Computed values

crystal, case, method, minimum Co(ads)-Co(surf) bond distance [Å], "shortest Co-Al distance (adsorbate Co, surface Al) [Å]", d(Co–C) in the adsorbate [Å], longest Co–N bond in the adsorbed species [Å], longest C–N bond in the adsorbed species [Å], carbon–carbon bond length in the adsorbate [Å]
Co(CH3N(CH2)CH2CH2N(CH3)CH3) adsorbed on Al/Co-terminated CoAl(110) precovered with 4.4 AlCl per nm², slab area 0.91 × 10⁻¹⁴ cm² per cell, rev-vdW-DF2, 2.39, 2.69, 1.93, 2.21, 1.48, 1.51